Calculated properties

At the HSE06 (partly with r2SCAN force constants) + T-matrix and Boltzmann transport level, C on Sb's site in AlSb (space group F-43m) (charge -1, no free-carrier scattering, 1e20 defects/cm³) (remark: the same calculation in r2SCAN missed its lab check on dopants that give free carriers; the defect's scattering is probably a little low) shows a relative decrease in lattice thermal conductivity κ_L at 300 K of 62 % and an increase in inverse thermal conductivity at 300 K of 23 m K/kW.
At the HSE06 (partly with r2SCAN force constants) + T-matrix and Boltzmann transport level, F on O's site in ZnInGaO4 (space group R3m) (ordered model, (1 Ga + 3 Zn)-coordinated O site, charge +1, no free-carrier scattering, 1e20 defects/cm³, averaged over directions) (remark: the same calculation in r2SCAN missed its lab check on dopants that give free carriers; the defect's scattering is probably a little low; the real, disordered material conducts heat much less well; probably a little high, from the phonon mesh) shows a relative decrease in lattice thermal conductivity κ_L at 300 K of 14 % and an increase in inverse thermal conductivity at 300 K of 6.2 m K/kW.
According to HSE06 (partly with r2SCAN force constants) + T-matrix and Boltzmann transport, As_P in ZB InP (neutral, 1e20 defects/cm³) (remark: the same calculation in r2SCAN missed its lab check) has a relative decrease in lattice thermal conductivity κ_L at 300 K of 33 % and an increase in inverse thermal conductivity at 300 K of 6.8 m K/kW.
At the r2SCAN + T-matrix and Boltzmann transport level, O on Ge's site in diamond-cubic Ge (space group Fd-3m) (neutral, O relaxed off the site, 1e20 defects/cm³) (remark: this method missed its lab check; rough, as an atom is too loosely held to be harmonic; sensitive to a small gap between the defect's levels) shows a relative decrease in lattice thermal conductivity κ_L at 300 K of 62 % and an increase in inverse thermal conductivity at 300 K of 27 m K/kW.
According to PBEsol (partly with r2SCAN force constants) + T-matrix and Boltzmann transport, Mg_C in cubic diamond (C) (charge -2, no free-carrier scattering, 1e20 defects/cm³) (remark: the same calculation in r2SCAN missed its lab check on dopants that give free carriers; from a small supercell, whose images affect the defect strongly) has a relative decrease in lattice thermal conductivity κ_L at 300 K of 71 % and an increase in inverse thermal conductivity at 300 K of 1.1 m K/kW.
According to r2SCAN + T-matrix and Boltzmann transport, Ca_Al in α-Al2O3 (space group R-3c) (charge -1, no free-carrier scattering, 1e20 defects/cm³, averaged over directions) (remark: this method missed its lab check on dopants that give free carriers; the defect's scattering is probably a little low) has a relative decrease in lattice thermal conductivity κ_L at 300 K of 20 % and an increase in inverse thermal conductivity at 300 K of 6.4 m K/kW.
At the HSE06 (partly with r2SCAN force constants) + T-matrix and Boltzmann transport level, S on P's site in zinc-blende AlP (space group F-43m) (charge +1, no free-carrier scattering, 1e20 defects/cm³) (remark: the same calculation in r2SCAN missed its lab check on dopants that give free carriers; the defect's scattering is probably a little low) shows a relative decrease in lattice thermal conductivity κ_L at 300 K of 7.4 % and an increase in inverse thermal conductivity at 300 K of 0.76 m K/kW.
According to HSE06 (partly with r2SCAN force constants) + T-matrix and Boltzmann transport, Zr on Sn's site in rutile SnO2 (space group P42/mnm) (neutral, 1e20 defects/cm³, averaged over directions) (remark: the same calculation in r2SCAN missed its lab check) has a relative decrease in lattice thermal conductivity κ_L at 300 K of 6.5 % and an increase in inverse thermal conductivity at 300 K of 1.4 m K/kW.